First-principles data

Task: estimate the PBE+D3(BJ) result for HfZrTi2S8 (hafnium zirconium titanium sulfide) [P3m1] (ε_biax = +4.5% in the (0001) plane).
Answer: cell volume per atom 21 Å3/atom

Task: estimate the PBE+D3(BJ) result for BiSbSeTe2 [Cm] (biaxially strained by +3% in the (001) plane, cell otherwise fixed).
Answer: strain energy 11.77 meV atom⁻¹ and average in-plane stress (σxx + σyy)/2 (tensile > 0) 1.842 GPa

Q: What does DFT (LDA) give for MoP (molybdenum phosphide) [P63/mmc]?
A: The electronic DOS g(EF) is 0.418 states/eV per atom and the average band velocity magnitude at EF is 6.184 10⁵ m/s.

Task: estimate the PET-OMat-S+D3(BJ) (machine-learned potential) result for Se [P3121] (+2% uniaxial strain along [0001]).
Answer: lowest optical phonon frequency at Γ (imaginary shown as negative) 112.3 1/cm

Q: What does MACE-MPA-0+D3(BJ) (machine-learned potential) give for Zn2SnGeO6 [R3] (+1.5% biaxial strain in the (10-10) plane)?
A: The cell volume per atom is 11 Å3/atom.

Q: What does DFT-PBEsol give for wurtzite ZnO [P63mc]?
A: The calculated density is 5.730 g/cm3, the avg. NN distance rNN is 1.970 Å, the lattice constant a is 3.231 Å, the length of lattice vector c is 5.216 Å and the mean bond length between the O site and its 4 nearest neighbours is 1.971 Å.
Experiment gives it a density of 5.675 g/cm³ (zincite, at STP) and a = 3.25, c = 5.19 Å (zincite).

Q: What does DFT (LDA) give for GaBP2 [R3m] (ε_biax = -1% in the (0001) plane)?
A: The calculated minimum direct band gap is 1.226 eV.

Task: estimate the PBE+U result for GdMn4Si2 (gadolinium manganese silicide) [Pnnm].
Answer: maximum spin magnetic moment on a single atom 6.900 μB

Task: estimate the PET-OMat-S (machine-learned potential) result for InAlN2 [Cm].
Answer: enthalpy of formation -0.6 eV per atom

Task: estimate the DFT-r2SCAN result for elpasolite Cs2KCrF6.
Answer: maximum spin magnetic moment on a single atom 2.870 μB

Task: estimate the DFT-PBEsol result for Sb3GaAs4 [P3m1].
Answer: lattice constant a 4.743 Å, length of lattice vector c 11.80 Å, calculated density 5.309 g/cm3, avg. NN distance rNN 2.677 Å, shortest center-to-vertex distance in the As coordination polyhedron 2.580 Å and distance from As to its farthest first-shell neighbor 2.755 Å

Q: What does DFT-PBEsol give for GeSi2O6 [C222] (ε_biax = -1% in the (001) plane)?
A: The cell volume per atom is 15 Å3/atom.